Calculated properties

Crystal & Case & Method & Remark & Result \\
\hline
amorphous Ga-Zn mixed oxide with a molar Ga-to-Zn ratio of 1:1 & O atom (bonded to 2 Ga and 2 Zn; 2.71 Å from the defect) at an O vacancy holding one H (charge -1; as H on metal; the missing O was bonded to 2 Ga and 1 Zn; nearest metals Zn at 1.7 Å, Ga at 1.7 Å, Ga at 2.1 Å, Zn at 3.4 Å and Ga at 3.5 Å) & DFT (r2SCAN) & such values missed their lab check; a learned potential made the glass; metals trap two of the electrons & ¹⁷O quadrupole coupling constant (C_Q) -2.48 MHz; η (EFG) 0.54 \\
dissociation of adsorbed (CH$_{3}$)$_{3}$CNH$_{2}$ into adsorbed CH$_{3}$C(CH$_{2}$)(CH$_{3}$)NH$_{2}$ and H on NH-precovered Mo(110) (10.7 NH per nm²) & A = 1.12 nm² & rev-vdW-DF2 & - & d(C–H) at the transition state for the bond being cleaved 1.57 Å; magnitude of the TS imaginary frequency with the slab atoms held fixed 781 cm^-1; net Bader charge on the adsorbate in the activated complex -0.40 e; zero-point energy contribution to the forward activation barrier -0.15 eV \\
polar orthorhombic (Pca21) HfO2 with La on 6.25% of the cation sites and H on 3.12% of the anion sites & stress-free, one quasi-random Hf30La2O62H2 cell, uniform polarization reversal with oxygen crossing the cation planes, through Pbcm & HSE06 on r2SCAN+rVV10 geometries & not checked against measurements & energy barrier to polarisation reversal, ΔE$_{b}$ 181.8 meV per formula unit \\
glassy Ga$_{2}$O$_{3}$ & O atom (bonded to 3 Ga; 2.06 Å from the defect) at interstitial H (charge +1; as a hydroxyl; nearest metals Ga at 2.4 Å, Ga at 2.4 Å, Ga at 2.8 Å, Ga at 3.0 Å and Ga at 3.3 Å) & LAK on r2SCAN geometries & such values missed their lab check; a learned potential made the glass & ¹⁷O quadrupole coupling constant (C_Q) 5.14 MHz \\
an extra Ca atom in amorphous Al3O3N & charge +2, mean over cells' lowest sites & DFT (r2SCAN) & this method missed its lab check; a learned potential made the glass & shortest interatomic distance from Ca 2.25 Å \\
hexagonal GeO$_{2}$ & nitrogen dopant on an oxygen site neighboring a hydrogen interstitial (N$_\text{O}$–H$_\text{i}$), charge +1, spin 1/2, about C1 symmetry, nucleus: O with 2 Ge at 1.74 to 1.75 Å, 3.16 Å from the atom with the most spin & hybrid DFT (HSE06) & - & ¹⁷O HFC principal value A$_{ii}$ (lowest in magnitude) 0.89 MHz; ¹⁷O principal hyperfine coupling constant (middle by magnitude) 0.93 MHz; largest-magnitude principal value of the ¹⁷O hyperfine tensor -6.13 MHz; core-polarization contribution to the ¹⁷O isotropic hyperfine coupling constant 1.73 MHz \\
rutile GeO$_{2}$ (P42/mnm) doped with Nb on 4.17% of the Ge sites (1.5×10²¹ cm⁻³) & neutral dopants in a periodic supercell, undoped r2SCAN lattice parameters, without SOC & TASK on r2SCAN geometries & not checked against measurements & host-core-aligned shift of the valence band maximum (VBM) with doping -0.025 eV; retained spectral weight at the valence band maximum (VBM) 99 %; Nb contribution to the valence band maximum 0.1 %; E$_{v}$(minority spin) − E$_{v}$(majority spin) -0.005 eV; doping-induced conduction band edge shift (aligned at the host cores) 0.202 eV; unfolded spectral weight of the conduction band minimum 93 % \\
SiO$_{2}$(101) surface (α-cristobalite) bearing 4.9 OH/nm² as single silanols & reaction O-Ni(dmamp)* + H2O → O-Ni(OH)* + Hdmamp (co-reactant's ligand exchange; following O-H* + Ni(dmamp)2 → O-Ni(dmamp)* + Hdmamp; the grafted Ni is bonded to one O and one OH of the surface; dmamp = 1-dimethylamino-2-methyl-2-propoxo), surface supercell of 1.63 nm² & r2SCAN+rVV10 & the reference surface isn't in its lowest form; the reference surface relaxed to a lower form & ZPE contribution to the surface reaction barrier E$_{a}$, referenced to the adsorbed reactant -0.12 eV \\
T-phase (P42/nmc) Hf$_{0.5}$Zr$_{0.5}$O$_{2}$ (100) film with 8 layers of metal ions and vacuum on both sides & indexed with a = 3.6 Å, b = 3.6 Å, c = 5.2 Å, alternating Hf/Zr layers, coverage of 1 NH$_{3}$ per 37 Å² surface cell on each side & PBEsol on r2SCAN+rVV10 geometries & not checked against measurements; it may have no barrier to the lower form; only metastable & specific surface energy (mean of both faces, relative to the crystal and free NH3 at 0 K) 0.9 J/m²; E$_{form}$ from bulk monoclinic P21/c and free molecular NH$_{3}$ at 0 K 365.7 meV per cation \\
amorphous In-Ga mixed oxide with a molar In-to-Ga ratio of 1:1 & O atom (bonded to 1 In and 2 Ga; 3.74 Å from the defect) at an O vacancy holding one H (charge +1; as H on metal; the missing O was bonded to 1 In and 2 Ga; nearest metals Ga at 1.9 Å, In at 2.3 Å, Ga at 2.8 Å, In at 3.5 Å and In at 3.6 Å) & HSE06 on r2SCAN geometries & such values missed their lab check; a learned potential made the glass & ¹⁷O quadrupole coupling constant (C_Q) 4.28 MHz \\
breaking of the Si-O bond in a cluster model of SiO$_{2}$, SiF$_{3}$-OSiH$_{3}$, on reaction with H$_{3}$PO$_{4}$ in the aqueous phase & 2 added explicit waters, c(etchant) = 1 mol/L, along the associative path & LC-ωPBE-D3(BJ)/SMD//B3LYP-D4 & this method missed its lab check & free energy of the adduct INT4 relative to the isolated reactants at 25 °C 32.2 kJ mol⁻¹; relative free energy ΔG of the Si–O bond-breaking transition state TS5 at 25 °C (separated reactants taken as zero) 48.5 kJ mol⁻¹; Gibbs energy ΔG of the post-reactive complex relative to the reactants at infinite separation (25 °C) 29.9 kJ mol⁻¹ \\
a shorted capacitor of polar (Pca21) Hf0.5Zr0.5O2 (111) between Pt(111) electrodes & 6 cation planes thick, ordered alloy, fcc Pt strained to fit the film, abrupt single-domain model, polarization counted from cubic fluorite, with Nb in place of all the outermost cations and 1/2 O added for each outermost cation at its top interface, polarized away from the top interface & LDA on r2SCAN+rVV10 geometries & not checked against measurements; an electrode reconstructed & out-of-plane electric field in the film (negative when opposite to the polarization) 2.6 MV/cm \\
surface-hydroxylated bixbyite-structured In$_{2}$O$_{3}$(111) bearing 3.4 bridge-bonded OH per nm² & C atom (in C5H7O2; bonded to H and 2 C) of reacted acetylacetone (enol) (split into C5H7O2 (on In) and H (on O)), at a coverage of 0.56/nm² & r2SCAN ΔSCF on r2SCAN+rVV10 geometries & not checked against measurements; other products may be lower & ΔBE(C 1s) vs. C bonded to H and 2 C in Hacac(g) -1.47 eV; initial-state part of the C 1s shift (relative to C bonded to H and 2 C in gaseous Hacac) -0.22 eV; final-state (screening) part of the C 1s shift (relative to C bonded to H and 2 C in gaseous Hacac) -1.25 eV \\
SiH$_{3}$CH$_{3}$* → CH$_{3}$* + SiH$_{3}$* step on Si-terminated TaSi$_{2}$(10$\bar{1}$2) already holding 7.9 CH$_{3}$O* per nm² & A = 1.53 nm² & harmonic transition-state theory on rev-vdW-DF2 & this method missed its lab check on clean surfaces' barriers; the surface itself rearranges; the layer rearranges into a lower form than its reference; an adsorbed state may be short-lived; it may split as it lands; the layer has a lower arrangement that the search missed; the barrier may be too high, as the path starts above the reactants' lowest state; counts from the reactant's rearranged layer; the top may be too high, as its layer is in a higher form than the reactant's; the search may have missed a lower arrangement of the layer; may include a further rebuilding of the surface & base-10 logarithm of the forward reaction rate constant in s⁻¹ at 200 °C -28.0; base-10 logarithm of the forward reaction rate constant in s⁻¹ at 300 °C -21.3; base-10 logarithm of the forward reaction rate constant in s⁻¹ at 400 °C -16.7 \\
amorphous indium gallium zinc oxide with an atomic ratio of In:Ga:Zn = 1:1:2 & Zn atom (bonded to 4 O at 1.95 to 2.05 Å), undefected host, quenched structure no. 8 & r2SCAN with semicore states & such values missed their lab check; a learned potential made the glass & nuclear quadrupole coupling constant C_Q of ⁶⁷Zn -21.9 MHz \\
the gas-phase dissociation IrCp(vtms)(CO) → IrCp(vtms) + CO & vtms: vinyltrimethylsilane & PBE0-D3(BJ)//ωB97X-D3(BJ) & not checked against measurements & bond strength (BDE, 0 K) 2.37 eV \\